Calculated properties

With PBEsol, we obtain for Ti<sub>6</sub>Si<sub>2</sub>P (P-62m) an elastic constant C33 of 224.2 GPa, an elastic constant C44 of 106.5 GPa, a Poisson's ratio (Hill average) of 0.253, a longitudinal speed of sound in a polycrystal of 7.812 km/s, a transverse speed of sound in a polycrystal of 4.492 km/s and an elastic Debye temperature of 602.9 K.
Calculations on CsLaMo2O8 (P-3m1) with BEEF-vdW yield an elastic constant C33 of 13.93 GPa, an elastic constant C44 of 11.05 GPa, a Poisson's ratio (Hill average) of 0.235, a longitudinal speed of sound in a polycrystal of 2.950 km/s, a transverse speed of sound in a polycrystal of 1.737 km/s and an elastic Debye temperature of 198.2 K.
With HSE06, we obtain for MnOsSi<sub>4</sub> (P4/mmm) an elastic constant C33 of 489.0 GPa, an elastic constant C44 of 129.0 GPa, a Poisson's ratio (Hill average) of 0.215, a longitudinal speed of sound in a polycrystal of 7.396 km/s, a transverse speed of sound in a polycrystal of 4.456 km/s and an elastic Debye temperature of 615.5 K.
Calculations on MgCoNi<sub>2</sub>C (P4/mmm) with PBEsol yield an elastic constant C33 of 434.9 GPa, an elastic constant C44 of 82.32 GPa, a Poisson's ratio (Hill average) of 0.303, a longitudinal speed of sound in a polycrystal of 6.973 km/s, a transverse speed of sound in a polycrystal of 3.707 km/s and an elastic Debye temperature of 561.7 K.
With HSE06, we obtain for Nb2WB6 (R-3m) an elastic constant C33 of 384.1 GPa, an elastic constant C44 of 207.4 GPa, a Poisson's ratio (Hill average) of 0.247, a longitudinal speed of sound in a polycrystal of 7.963 km/s, a transverse speed of sound in a polycrystal of 4.616 km/s and an elastic Debye temperature of 734.2 K.
With PBEsol, we obtain for LaAuGa<sub>6</sub> (P4/mmm) an elastic constant C33 of 143.0 GPa, an elastic constant C44 of 48.31 GPa, a Poisson's ratio (Hill average) of 0.296, a longitudinal speed of sound in a polycrystal of 4.114 km/s, a transverse speed of sound in a polycrystal of 2.214 km/s and an elastic Debye temperature of 274.3 K.
With PBEsol, we obtain for Y3GeTe2 (P-3m1) an elastic constant C33 of 95.02 GPa, an elastic constant C44 of 55.11 GPa, a Drude plasma energy (mean over directions) of 3.931 eV, a Drude plasma energy (in the basal plane) of 3.928 eV, a Drude plasma energy (along c) of 3.938 eV and a resistivity times mean free path, ρλ (mean over directions) of 22.72 10⁻¹⁶ Ω m².
With PBEsol, we obtain for TiNiSi<sub>2</sub> (P4/nmm) an elastic constant C33 of 213.1 GPa, an elastic constant C44 of 123.0 GPa, a Poisson's ratio (Hill average) of 0.228, a longitudinal speed of sound in a polycrystal of 7.329 km/s, a transverse speed of sound in a polycrystal of 4.353 km/s and an elastic Debye temperature of 610.1 K.